Compound & Space group & System & Theory & Remark & Result \\
\hline
aqueous [VO(C6H5O7)(OH)(H2O)]⁻ & - & distorted octahedral, singlet, ligand bound by 1 alcohol O and 2 carboxyl O, protonated at carboxyl O; ligand, in any protonation state: citrate & B3LYP-D4/C-PCM with no outer waters & - & bond length from V to the ligand's alcohol O 1.799 angstrom; V–O(carboxy) bond length, shortest 1.982 angstrom; V–O(ligand carboxyl) bond length (max.) 2.287 angstrom; length of the terminal V–oxo bond 1.583 angstrom; r(V-OH) 1.814 angstrom; V–O$_w$ bond distance 2.108 angstrom \\
TiC (titanium carbide) & Fm$\bar{3}$m & cadmium on the titanium site (Cd$_\text{Ti}$), rich limits set by the pure elements or spontaneous vacancies, ignoring other compounds & r2SCAN meta-GGA & not checked against measurements & dissolution energy of Cd from bulk Cd (Ti-rich) 6.67 eV; dissolution energy of Cd from bulk Cd (C-rich) 5.87 eV \\
Ni$_2$Al$_3$ intermetallic & P$\bar{3}$m1 & one He atom captured by the Al monovacancy, the lowest of the inequivalent Al sites, He next to 5 Ni and 3 Al & r2SCAN meta-GGA & - & partial charge on helium from Bader analysis -0.10 e; volume of the He atom's Bader basin 6.2 Å^3 \\
dissociation of adsorbed SiI$_3$OCH$_3$ into adsorbed CH$_3$O and SiI$_3$ on Si-terminated ZrSi$_2$(021) (lattice parameters c < a < b) & - & - & RPBE//rev-vdW-DF2 & the path may rise further; only an estimate, as no saddle converged; further bonds break past the saddle & transition-state energy referenced to the vapor-phase reactant 0.58 eV \\
amorphous-phase Al$_2$O$_3$ with a clean, unfunctionalized surface & - & etch step (*Cl)(*O)(*OH)2AlCl2 → the surface without it + AlCl3(g) (AlCl3 leaving; once the site has reacted with 3 HCl), at the Al that starts bonded to O at 1.87, O at 1.94, O at 1.99, Cl at 2.25, Cl at 2.35 and Cl at 2.43 Å, whose 1.94 Å bond breaks, whose 1.87 Å bond breaks, whose 1.99 Å bond breaks, 1.11 nm² cell & r2SCAN+rVV10 & one patch of a glass that a learned potential made & computed HOMO–LUMO gap of the thin slab before the step, including surface states 3.83 eV; computed electronic gap of the thin product slab (surface states included, no gas-phase products present) 4.24 eV \\
reaction Mo((CH3)3CN)2(NH)* → Mo((CH3)3CNH)((CH3)3CN)N* on Mo/N-terminated β-Mo2N(001) & - & - & rev-vdW-DF2 & this method missed its lab check & forward activation barrier from the adsorbed reactant 1.65 eV \\
4H-SiC & - & magnesium–phosphorus complex (Mg$_\text{Si}$–P$_\text{C}$), 4H polytype, charge 0, Cs but nearly C3v symmetry, local vibrational mode: the 3rd highest of 4, mostly of atoms other than the defect's Mg, in a phonon gap & r2SCAN meta-GGA & its lab check passed, but had no case like this & harmonic wavenumber 703 cm⁻¹; harmonic vibrational frequency with carbon-13 substituted for carbon-12 at a neighbouring site 2.52 Å from the defect's magnesium atom 684 cm⁻¹ \\
initial complex of Ta(C$_2$H$_5$)(CH$_3$)$_3$Cl with Zn(C$_2$H$_5$)$_2$ on the gas-phase ligand-exchange pathway to Ta(C$_2$H$_5$)$_2$(CH$_3$)$_3$ + Zn(C$_2$H$_5$)Cl & - & singlet & PW6B95-D3(BJ)//ωB97X-D3(BJ) & not checked against measurements & enthalpy relative to the separated reactants at 298 K -24.8 kJ mol⁻¹ \\
aqueous conversion of [Ge(C9H6NO)(OH)3] (trigonal bipyramidal, singlet, ligand bound by 1 phenolic O and 1 ring N) to [Ge(C9H6NO)(OH)3(H2O)] (octahedral, singlet, ligand bound by 1 phenolic O and 1 ring N) & - & balanced by liquid water; ligand, in any protonation state: 8-hydroxyquinolinate & PBE0-D3(BJ)/SMD//B3LYP-D4 with no outer waters & not checked against measurements & ΔG°(25 °C) 20.5 kJ mol⁻¹ \\
the reaction Ti(CH3)Cl3* + SiCl3* → Ti(CH3)Cl2* + SiCl4* on Si/Ti-terminated Ti5Si3(0001) & - & - & harmonic transition-state theory on r2SCAN+rVV10//rev-vdW-DF2 & the same calculation in rev-vdW-DF2 missed its lab check on barriers; run without spin, with rev-vdW-DF2's change with spin added; the program warned about an electronic state; the path may rise further; only an estimate, as no saddle converged & log10(k$_f$/s⁻¹) at 200 °C, per site at unit coverages -28.4; log10(k$_f$/s⁻¹) at 300 °C, per site at unit coverages -20.8; log10(k$_f$/s⁻¹) at 400 °C, per site at unit coverages -15.5; log10 of the backward rate constant in site⁻¹ s⁻¹ at 300 °C and unit coverages -16.3 \\
Si at the Σ11 (332)[1-10] symmetric tilt grain boundary in fcc Cu & - & one solute atom per 1.20 nm² & r2SCAN meta-GGA & only its sign was checked against measurements & ΔW$_{sep}$ per solute atom (Rice-Wang), as-cleaved solute site, negative for embrittlement -0.24 eV; Δ(2γ_int), solute left at its as-cleaved site -0.03 J/m^2 \\
HfN (hafnium nitride) & Fm$\bar{3}$m & interstitial chlorine (Cl$_\text{i}$) diffusion, at rest Cl takes a site of N and pushes that atom out, at the highest saddle for diffusion in three dimensions, Cl next to 4 N and 4 Hf, host N displaced off the lattice sites & r2SCAN meta-GGA & - & lower vibrational energy ħω of Cl perpendicular to the migration path (host atoms fixed) 64 meV; higher vibrational energy ħω of Cl perpendicular to the migration path (host atoms fixed) 64 meV \\
monoclinic HfO2(001) between Ti3AlC(001) electrodes & - & O atom (bonded to 2 Hf at 2.01 to 2.02 Å and 1 Ti at 2.11 Å; 2.9 Å from the defect's centre; 2.1 Å into the monoclinic HfO2(001) from the electrode's outer plane) at interstitial B (0.6 Å outside the electrode's outer plane) in a stack & LAK ΔSCF on r2SCAN geometries & atoms' shifts narrowly missed their lab check; one small model of the interface; the stack's own moments are left out; the shift's zero is unsure by a few tenths of an eV & binding-energy shift of the O 1s photoelectron line from its mean position in defect-free m-HfO$_2$(001) at 3–5.5 Å from the metal -1.10 eV \\
monoclinic ZrO$_2$ & P2$_1$/c & chlorine–vacancy complex (Cl$_\text{O}$–V$_\text{Zr}$), charge -1, at a 3-fold site of O, C1 symmetry & RPBE at r2SCAN's lattice & - & Cl–O bond length at the defect 1.687 angstrom \\
In$_3$AlAs$_4$ (indium aluminum arsenide) & P$\bar{4}$3m & strontium on the indium site (Sr$_\text{In}$), an ordered alloy & r2SCAN+rVV10 & - & r$_{min}$(Sr–As), charge state q = 0 2.90 angstrom; off-centre displacement of the Sr atom at charge 0 0.45 angstrom; r$_{min}$(Sr–As), charge state q = -1 2.89 angstrom; off-centre displacement of the Sr atom at charge -1 0.06 angstrom \\
Mo self-diffusion along the coincidence interface of Mo(110) with two sheets of graphene & - & matched at 16:22 surface cells, rotated by 6.2°, graphene strained by -0.1% and -2.6% & rev-vdW-DF2 & the same calculation in r2SCAN missed its lab check; an idealized interface & Q ∥ [$\bar{1}$11] (incl. any defect formation) 2.28 eV; Q ∥ [1$\bar{1}$2] (incl. any defect formation) 2.28 eV; activation energy in the easiest direction minus the bulk value -1.77 eV \\